{"formula": "Co4AlN5", "sg": "I-4", "xc": "r²SCAN", "shear modulus [GPa]": 52, "Young's modulus [GPa]": 139}
{"formula": "NaBiTeS", "sg": "P2_1/m", "xc": "r2SCAN+rVV10", "shear modulus [GPa]": 24, "Young's modulus [GPa]": 59}
{"formula": "Pa2Sc6C7", "sg": "Fm-3m", "xc": "r²SCAN", "shear modulus [GPa]": 86, "Young's modulus [GPa]": 216}
{"formula": "Ni16GaSi31", "sg": "R3m", "xc": "r²SCAN", "shear modulus [GPa]": 48, "Young's modulus [GPa]": 130}
{"formula": "KB4CN3", "sg": "P63/mmc", "xc": "r²SCAN", "shear modulus [GPa]": 58, "Young's modulus [GPa]": 143}
{"formula": "Hf2Ge3Si", "sg": "Amm2", "xc": "r²SCAN", "shear modulus [GPa]": 82, "Young's modulus [GPa]": 201}
{"formula": "Ni4Ga3Al", "sg": "Im-3m", "xc": "GGA-PBEsol", "shear modulus [GPa]": 55, "Young's modulus [GPa]": 149}
{"formula": "SrCo2O4", "sg": "P21/m", "xc": "r2SCAN+U", "shear modulus [GPa]": 88, "Young's modulus [GPa]": 224}
{"formula": "Mg4NiRh6As6", "sg": "Im-3m", "xc": "r²SCAN", "shear modulus [GPa]": 61, "Young's modulus [GPa]": 158}
{"formula": "Zr2N", "sg": "I4_1/amd", "xc": "GGA-PBEsol", "shear modulus [GPa]": 92, "Young's modulus [GPa]": 233}
{"formula": "YCdScTe4", "sg": "Imma", "xc": "r2SCAN+rVV10", "shear modulus [GPa]": 15, "Young's modulus [GPa]": 41}
{"formula": "titanium dioxide", "sg": "C2/m", "xc": "r2SCAN+U", "shear modulus [GPa]": 58, "Young's modulus [GPa]": 153, "experiment": "TiO2 (phase not stated): Young's modulus 280 GPa (typical, dense ceramic); TiO2 (rutile, P42/mnm): shear modulus 111 GPa"}